DFT results

The band of the rock of CH3 bonded to C (mixed with the C-C stretch of CH3 bonded to C; 2 modes per cell) at the reacting site before the step O-H* + O-Ru(EtCp)* → (O)2Ru* + EtCpH (earlier: Ru(EtCp)(dmpd) binds at O-H and loses dmpd as Hdmpd; dmpd = 2,4-dimethylpentadienyl) on amorphous SiO$_2$ surface with 4.1 OH groups per nm² (cell area 1.5 nm²) was studied in rev-vdW-DF2 (remark: such values missed their lab check in r2SCAN+rVV10; one small patch, and a learned potential made the glass), where its intensity-weighted band center in the harmonic approximation equals 1049 cm⁻¹.